DFT results

LaHgO6I in P312 | MACE-MPA-0 (machine-learned potential) | shear modulus (Hill average): 25.63 GPa | Young's modulus (Hill average): 70.61 GPa | elastic constant C11: 154.2 GPa | elastic constant C12: 111.9 GPa | elastic constant C13: 65.10 GPa | elastic constant C33: 108.5 GPa
ordered CdSnAs0.5P1.5 in C2, No. 5 | PET-MAD-S 1.6 (machine-learned potential) | shear modulus (Hill average): 25.83 GPa | Young's modulus (Hill average): 67.69 GPa | Poisson's ratio (Hill average): 0.310 | longitudinal speed of sound in a polycrystal: 4.335 km/s | transverse speed of sound in a polycrystal: 2.274 km/s | elastic Debye temperature: 255.0 K
B7PSb6 in I-4m2, No. 119 | SevenNet-0 (machine-learned potential) | shear modulus (Hill average): 45.66 GPa | Young's modulus (Hill average): 121.3 GPa | elastic constant C11: 179.6 GPa | elastic constant C12: 66.70 GPa | elastic constant C13: 99.85 GPa | elastic constant C33: 167.2 GPa
Si6SnC2Ge3 in Fmm2 | GFN1-xTB (tight binding) | shear modulus (Hill average): 37.56 GPa | Young's modulus (Hill average): 99.16 GPa | highest zone-centre vibration of the computed cell: 597.5 cm⁻¹ | energy of mixing from Si2CGe and Si2SnGe in the Fmm2 structure: -8.789 meV/atom | Poisson's ratio (Hill average): 0.320 | longitudinal speed of sound in a polycrystal: 6.169 km/s